Compound; Symmetry; Method; Density [g/cm³]; Energy above competing phases [meV/atom]; Cohesive energy [eV/atom]
HfSiF8; P2_1; r2SCAN+rVV10; 4.44; 29; 5.59